Computed values

A P interstitial defect in yttrium aluminum nitride (YAl3N4) (Cm, #8) (alloy with ordered site occupancies) was studied in DFT (r2SCAN) (remark: this charge state isn't settled), where its nearest-neighbor P-N distance (charge state 0) equals 1.68 Å and its nearest-neighbor P-N distance (charge state -1) equals 1.67 Å.
A P-for-N substitution in scandium aluminum nitride (ScAl7N8) (Cm, #8) (ordered alloy, Wyckoff position 2a, coordinated by 4 Al at an average distance of 1.94 Å) was studied in DD-RSH-CAM, where its nearest-neighbor P-N distance (charge state +6) equals 1.68 Å, its P dopant offset from the lattice site at q = +6 equals 1.62 Å, its nearest-neighbor P-N distance (charge state +2) equals 1.84 Å, its P dopant offset from the lattice site at q = +2 equals 0.37 Å, its nearest-neighbor P-Al distance (charge state +1) equals 2.26 Å and its P dopant offset from the lattice site at q = +1 equals 0.05 Å.
Within DFT (r2SCAN), a P-for-N substitution in indium aluminum nitride (InAl7N8) (Cm, #8) (ordered alloy, Wyckoff position 2a, coordinated by 4 Al at an average distance of 1.94 Å) (remark: this charge state isn't settled) is found to have a nearest-neighbor P-N distance (charge state +6) of 1.69 Å, a P dopant offset from the lattice site at q = +6 of 1.57 Å, a nearest-neighbor P-N distance (charge state +3) of 1.74 Å, a P dopant offset from the lattice site at q = +3 of 0.48 Å, a nearest-neighbor P-N distance (charge state +2) of 1.85 Å and a P dopant offset from the lattice site at q = +2 of 0.37 Å.
P on Al's site in Al7BN8 (Cm) (an ordered alloy, on the 4b site with 4 N neighbours at a mean 1.88 Å) was studied in DFT (r2SCAN) (remark: this charge state isn't settled), where its nearest-neighbor P-N distance (charge state +2) equals 1.61 Å, its P dopant offset from the lattice site at q = +2 equals 0.13 Å, its nearest-neighbor P-N distance (charge state 0) equals 1.74 Å, its P dopant offset from the lattice site at q = 0 equals 0.21 Å, its nearest-neighbor P-N distance (charge state -2) equals 1.78 Å and its P dopant offset from the lattice site at q = -2 equals 0.68 Å.